orthorhombic HgI2 in Cmc21, orthorhombic by rev-vdW-DF2 -> net magnetic moment μ 0.00 Bohr magnetons per atom